formula & symmetry & theory & remark & energy of mixing ΔE_mix (reference states: La2Pd5PtSi and Sc2Pd5PtSi, both in space group Cm) [meV per atom] \\
\hline
PtPd5ScLaSi & Cm, no. 8 & N12 & doubtful: it includes the strain energy of another functional's geometry & 17.57 \\